DFT results

1. subsurface interstitial H under the Si-terminated C49-TiSi2(021) surface, axes a < c < b, the most weakly bound atom of an adsorbed layer of 9.8 H atoms/nm² (8 per cell), with the others left on the surface, most stable site 2.37 to 4.73 Å deep: r²SCAN+rVV10 on rescaled rev-vdW-DF2 geometries (remark: the same calculation in rev-vdW-DF2 missed its lab check on pure metals; the real surface would probably be partly covered by its own adatoms; metastable, as a structure with another adatom moved lies lower) energy relative to the adsorbed state H* 1.22 eV